DFT-r2SCAN run on Nb5Ga2Sb in I4/mcm finished: D(E_F) with spin-orbit interaction = 0.20 per eV per atom
r²SCAN+rVV10 run on InSb2Te4 in Cmcm finished: D(E_F) with spin-orbit interaction = 0.40 per eV per atom
r²SCAN+rVV10 run on K3Np3SnS8 in R-3m finished: D(E_F) with spin-orbit interaction = 0.42 per eV per atom
DFT-r2SCAN run on Rh5Pt in Cmmm finished: D(E_F) with spin-orbit interaction = 1.36 per eV per atom, atomisation energy per atom including spin-orbit effects = 5.26 eV atom⁻¹
DFT-r2SCAN run on Hf4TaRu5 in P4/mmm finished: D(E_F) with spin-orbit interaction = 0.39 per eV per atom, atomisation energy per atom including spin-orbit effects = 6.98 eV atom⁻¹
DFT-r2SCAN run on BaMgAu2Al2 in P-3m1 finished: D(E_F) with spin-orbit interaction = 0.37 per eV per atom
DFT-r2SCAN run on Fe3Ni2Ir4 in C2/m finished: D(E_F) with spin-orbit interaction = 0.86 per eV per atom, atomisation energy per atom including spin-orbit effects = 5.44 eV atom⁻¹
DFT-r2SCAN run on Ir3Si2 in P-3m1 finished: D(E_F) with spin-orbit interaction = 0.19 per eV per atom, atomisation energy per atom including spin-orbit effects = 6.34 eV atom⁻¹
DFT-r2SCAN run on Mg8PtZn2 in C2/m finished: D(E_F) with spin-orbit interaction = 0.29 per eV per atom, atomisation energy per atom including spin-orbit effects = 2.21 eV atom⁻¹
DFT-r2SCAN run on Pd12AgSn3 in P4/mmm finished: D(E_F) with spin-orbit interaction = 0.69 per eV per atom
DFT-r2SCAN run on Mn4PaSnS8 in R3m finished: D(E_F) with spin-orbit interaction = 0.16 per eV per atom
DFT-r2SCAN run on TiFeCuSn in F-43m finished: D(E_F) with spin-orbit interaction = 0.39 per eV per atom
r²SCAN+rVV10 run on Sc2BiTe in Pbcm finished: D(E_F) with spin-orbit interaction = 0.51 per eV per atom
DFT-r2SCAN run on NiIr2Sn4 in R-3m finished: D(E_F) with spin-orbit interaction = 0.43 per eV per atom
DFT-r2SCAN run on Hf2Ni2Pd2InAl in P-4m2 finished: D(E_F) with spin-orbit interaction = 0.59 per eV per atom
DFT-r2SCAN run on RbRa4F10 in I4/mmm finished: D(E_F) with spin-orbit interaction = 0.65 per eV per atom